DFT results

compound & symmetry & theory & remark & alloy formation enthalpy from the Cmmm parent compounds Nb$_5$Ru and V$_5$Ru [meV per atom] \\
\hline
Nb$_2$RuV$_3$ & Cmmm, no. 65 & OFR2 & doubtful: it includes the strain energy of another functional's geometry & 54.86 \\